Calculated properties

compound	system	theory	remark	result
non-crystalline In-Zn oxide of metal composition In:Zn = 5:1	O atom (bonded to 3 In; to 4 In without the defect; 2.88 Å from the defect) at an O vacancy holding one H (charge -1; as H on metal; the missing O was bonded to 4 In; nearest metals In at 1.7 Å, In at 2.4 Å, In at 2.4 Å, In at 2.8 Å and Zn at 3.4 Å)	LAK on r2SCAN geometries	such values missed their lab check; a learned potential made the glass; metals trap two of the electrons, and in HSE06 such forms are almost never as stable as charge +1; the sign means little, as η is near 1	¹⁷O quadrupole coupling C_Q (eQV_zz/h) -4.12 MHz
non-crystalline In-Ga oxide of metal composition In:Ga = 1:1	O atom (bonded to 1 In and 2 Ga at 1.79 to 2.18 Å), quenched, defect-free, sample ID 5	LAK on r2SCAN geometries	such values missed their lab check; a learned potential made the glass	¹⁷O quadrupole coupling C_Q (eQV_zz/h) 4.72 MHz
non-crystalline Ga-Zn oxide of metal composition Ga:Zn = 5:1	O atom (bonded to 2 Ga and 1 Zn; 2.94 Å from the defect) at an O vacancy holding one H (charge +1; as H on metal; the missing O was bonded to 3 Ga; nearest metals Ga at 1.8 Å, Ga at 2.1 Å, Ga at 2.9 Å, Ga at 3.1 Å and Ga at 3.7 Å)	HSE06 on r2SCAN geometries	such values missed their lab check; a learned potential made the glass; includes a lasting rearrangement of the glass	¹⁷O quadrupole coupling C_Q (eQV_zz/h) 5.84 MHz
amorphous In-Ga oxide (In:Ga = 2:1)	O atom (neighbours Ga at 1.87 Å (which has 4 O), Ga at 1.92 Å (5 O), In at 2.10 Å (6 O); 2.48 Å from the defect) at an O vacancy (charge +2; the missing O was bonded to 1 In and 2 Ga; nearest metals Ga at 2.1 Å, In at 2.2 Å, Ga at 2.6 Å, Ga at 2.8 Å and In at 3.6 Å)	HSE06 on r2SCAN geometries	such values missed their lab check; a learned potential made the glass; includes a lasting rearrangement of the glass	¹⁷O quadrupole coupling C_Q (eQV_zz/h) 5.45 MHz; EFG tensor asymmetry 0.26
amorphous mixed oxide of indium, gallium and zinc in the atomic proportions 1:1:4	O atom (neighbours Zn at 1.93 Å (which has 3 O), Zn at 1.96 Å (4 O), Zn at 1.97 Å (4 O), Zn at 2.13 Å (5 O); 2.8 Å from the defect) at an O vacancy holding two H (charge 0; as two H on metals; the missing O was bonded to 1 In, 1 Ga and 2 Zn; nearest metals Ga at 1.8 Å, Zn at 2.1 Å, In at 2.4 Å, Zn at 2.6 Å and Ga at 3.3 Å)	LAK on r2SCAN geometries	such values missed their lab check; a learned potential made the glass	¹⁷O quadrupole coupling C_Q (eQV_zz/h) 2.70 MHz; EFG tensor asymmetry 0.43
amorphous Ga-Zn oxide (Ga:Zn = 1:5)	O atom (bonded to 4 Zn; 2.95 Å from the defect) at interstitial H (charge +1; as a hydroxyl; nearest metals Zn at 2.3 Å, Zn at 2.5 Å, Zn at 2.5 Å, Zn at 2.6 Å and Zn at 2.7 Å)	HSE06 on r2SCAN geometries	such values missed their lab check; a learned potential made the glass	¹⁷O quadrupole coupling C_Q (eQV_zz/h) -2.77 MHz
non-crystalline In-Ga oxide of metal composition In:Ga = 3:1	O atom (bonded to 1 In and 3 Ga; to 1 In and 2 Ga without the defect; 2.56 Å from the defect) at an O vacancy holding one H (charge -1; as H on metal; the missing O was bonded to 3 In and 1 Ga; nearest metals Ga at 1.7 Å, In at 1.9 Å, In at 2.4 Å, In at 2.5 Å and In at 3.6 Å)	LAK on r2SCAN geometries	such values missed their lab check; a learned potential made the glass; it may ionize in a larger cell; metals trap two of the electrons, and in HSE06 such forms are almost never as stable as charge +1	¹⁷O quadrupole coupling C_Q (eQV_zz/h) -4.31 MHz
non-crystalline In-Zn oxide of metal composition In:Zn = 2:1	O atom (bonded to 4 In; 2.80 Å from the defect) at an O vacancy (charge 0; the missing O was bonded to 3 In; nearest metals In at 1.7 Å, In at 2.1 Å, In at 3.4 Å, In at 3.6 Å and In at 3.8 Å)	HSE06 on r2SCAN geometries	such values missed their lab check; a learned potential made the glass; it may ionize in a larger cell	¹⁷O quadrupole coupling C_Q (eQV_zz/h) 1.09 MHz
amorphous In-Ga-Zn oxide (In:Ga:Zn = 1:3:2)	O atom (of a hydroxyl; neighbours Ga at 2.00 Å (which has 5 O), In at 2.38 Å (6 O); H at 0.966 Å; 0.97 Å from the defect) at interstitial H (charge -1; as a hydroxyl; nearest metals Ga at 2.4 Å, Ga at 2.7 Å, Ga at 2.7 Å, In at 2.7 Å and In at 2.8 Å)	r2SCAN meta-GGA	such values missed their lab check; a learned potential made the glass; metals trap two of the electrons, and in HSE06 such forms are almost never as stable as charge +1	¹⁷O quadrupole coupling C_Q (eQV_zz/h) -6.89 MHz; EFG tensor asymmetry 0.27
amorphous mixed oxide of indium, gallium and zinc in the atomic proportions 1:1:2	O atom (bonded to 2 In, 1 Ga and 1 Zn; 2.40 Å from the defect) at an O vacancy holding two H (charge +2; as one H on metal and a hydroxyl; the missing O was bonded to 1 In, 1 Ga and 2 Zn; nearest metals Zn at 2.0 Å, Zn at 2.0 Å, In at 2.2 Å, Ga at 2.4 Å and Zn at 3.4 Å)	r2SCAN meta-GGA	such values missed their lab check; a learned potential made the glass	¹⁷O quadrupole coupling C_Q (eQV_zz/h) 4.08 MHz; EFG tensor asymmetry 0.12
non-crystalline In-Zn oxide of metal composition In:Zn = 1:2	O atom (bonded to 3 In and 1 Zn; 3.06 Å from the defect) at two interstitial H from a split H2 (charge 0; as one H on metal and a hydroxyl; the metals nearest to either H are Zn at 1.6 Å, Zn at 2.4 Å, Zn at 2.4 Å, Zn at 2.5 Å and In at 2.6 Å)	r2SCAN meta-GGA	such values missed their lab check; a learned potential made the glass	¹⁷O quadrupole coupling C_Q (eQV_zz/h) 2.59 MHz; EFG tensor asymmetry 0.76
amorphous In-Ga-Zn oxide (In:Ga:Zn = 3:2:1)	O atom (bonded to 1 In, 1 Ga and 1 Zn; 3.31 Å from the defect) at interstitial H (charge -1; as H on metal; nearest metals Zn at 1.7 Å, In at 2.0 Å, Ga at 3.0 Å, In at 3.3 Å and Zn at 3.4 Å)	LAK on r2SCAN geometries	such values missed their lab check; a learned potential made the glass; usually not the lowest form at this charge; includes a lasting rearrangement of the glass	¹⁷O quadrupole coupling C_Q (eQV_zz/h) 5.02 MHz
non-crystalline Ga-Zn oxide of metal composition Ga:Zn = 1:1	O atom (bonded to 2 Ga and 1 Zn; to 2 Ga and 2 Zn without the defect; 2.86 Å from the defect) at an O vacancy holding two H (charge 0; as two H on metals; the missing O was bonded to 2 Ga and 1 Zn; nearest metals Ga at 1.7 Å, Ga at 2.9 Å, Ga at 3.1 Å, Zn at 3.6 Å and Ga at 3.7 Å)	HSE06 on r2SCAN geometries	such values missed their lab check; a learned potential made the glass; includes a lasting rearrangement of the glass	¹⁷O quadrupole coupling C_Q (eQV_zz/h) -3.00 MHz
Ga2O3 in the amorphous state	O atom (bonded to 3 Ga; 2.67 Å from the defect) (the lower in coupling of 2 such) at an O vacancy holding two H (charge 0; as two H on metals; the missing O was bonded to 3 Ga; nearest metals Ga at 1.8 Å, Ga at 1.9 Å, Ga at 2.0 Å, Ga at 2.8 Å and Ga at 3.2 Å)	r2SCAN meta-GGA	such values missed their lab check; a learned potential made the glass	¹⁷O quadrupole coupling C_Q (eQV_zz/h) 4.85 MHz; EFG tensor asymmetry 0.55
non-crystalline Ga-Zn oxide of metal composition Ga:Zn = 1:2	O atom (bonded to 1 Ga and 2 Zn at 1.82 to 1.96 Å) (the lower in coupling of 2 such), quenched, defect-free, sample ID 5	r2SCAN with semicore states	such values missed their lab check; a learned potential made the glass	¹⁷O quadrupole coupling C_Q (eQV_zz/h) 4.82 MHz
non-crystalline Ga-Zn oxide of metal composition Ga:Zn = 2:1	O atom (bonded to 2 Ga and 1 Zn; 3.90 Å from the defect) at an O vacancy holding one H (charge -1; as H on metal; the missing O was bonded to 2 Ga and 2 Zn; nearest metals Ga at 1.8 Å, Zn at 2.1 Å, Zn at 2.1 Å, Ga at 2.4 Å and Ga at 3.3 Å)	LAK on r2SCAN geometries	such values missed their lab check; a learned potential made the glass; metals trap two of the electrons; includes a lasting rearrangement of the glass	¹⁷O quadrupole coupling C_Q (eQV_zz/h) 4.55 MHz